Calculated properties

KNaNbNdO5 (P4/nmm, No. 129), (001) face, terminated by a half-occupied layer of K over O by r²SCAN (remark: 4f levels left out) => empty surface states below conduction bottom 0.33 eV, tensile surface stress averaged over directions 0.0 N/m
Ag2F2O6Se2Zr (Cmce, No. 64), (010) face, terminated by AgO over Se by r²SCAN => empty surface states below conduction bottom 0.11 eV, tensile surface stress averaged over directions 0.2 N/m
Bi2O9Se3 (P2_1/c, No. 14), (100) face, terminated by O over Se by r²SCAN => empty surface states below conduction bottom 0.15 eV, tensile surface stress averaged over directions 0.4 N/m
α-SeSn (Pnma, No. 62), (011) face, terminated by Se over Sn by r2SCAN+rVV10 => empty surface states below conduction bottom 0.12 eV, tensile surface stress averaged over directions 0.2 N/m
MnVSbO6 (Pbcn), (001) surface, ending in O over O and O by r2SCAN+U => empty surface states below conduction bottom 0.26 eV, tensile surface stress averaged over directions 1.9 N/m
Ba5P4 (Cmce, No. 64), (001) face, terminated by 2 Ba over P by r2SCAN+rVV10 => empty surface states below conduction bottom 0.35 eV, tensile surface stress averaged over directions 0.3 N/m
double perovskite La2O6TiZn, (001) face, terminated by a half-occupied layer of La2O2 over 2 O, ZnTi, 2 O, La2O2 and 2 O by r²SCAN => empty surface states below conduction bottom 0.23 eV, tensile surface stress averaged over directions 0.5 N/m
K2NaInSb2 (Cmce), (110) surface, ending in K over Sb and In by r2SCAN+rVV10 => empty surface states below conduction bottom 0.12 eV, tensile surface stress averaged over directions 0.1 N/m
BiClMnS2 (Pnma, No. 62), (001) face, terminated by Bi over SCl by r²SCAN => empty surface states below conduction bottom 1.03 eV, tensile surface stress averaged over directions -0.3 N/m
BiInO3 (Pna2_1, No. 33), (110) face, terminated by a half-occupied layer of Bi over a half-occupied layer of O, a half-occupied layer of Bi and 2 O by r²SCAN => empty surface states below conduction bottom 0.43 eV, tensile surface stress averaged over directions 1.2 N/m
ordered BeTe0.6Se0.4 (I-4m2, No. 119), (100) face, terminated by Be5Te3Se2 over Be5Te3Se2 by r²SCAN => empty surface states below conduction bottom 0.27 eV, tensile surface stress averaged over directions 0.4 N/m
β-TeO2 (Pbca), (010) surface, ending in O over Te, O and O by r2SCAN+rVV10 => empty surface states below conduction bottom 0.16 eV, tensile surface stress averaged over directions -0.1 N/m